Simulation summary

| formula | functional | difference between the minimum direct gap and the fundamental gap in PBE-1/2 [eV] |
|---|---|---|
| trirutile-type Al2O6Te | PBE-1/2 | 0.00 |